DFT results

Task: estimate the r²SCAN result for the point defect Sᵢ in cubic Pd (No. 225) (ground-state configuration, S adjacent to 6 Pd) (remark: run without spin, though r2SCAN would give the crystal moments).
Answer: lowest of the three local vibrational mode energies of S (host atoms fixed) 51 meV, ħω_2 of S in the frozen host (ω1 ≤ ω2 ≤ ω3) 51 meV and highest of the three localised-mode energies of sulfur (frozen host) 51 meV